Calculations on a Co atom occupying a Si lattice site in ordered Ge$_{0.25}$Si$_{0.75}$ [No. 115] (ordered alloy, Wyckoff position 1c coordinated by 4 Si atoms at 2.36 Å on average) with HSE06 yield a d$_{min}$(Co–Si), q = -2 of 2.31 angstrom and an off-center displacement of Co (charge state -2) of 0.01 angstrom.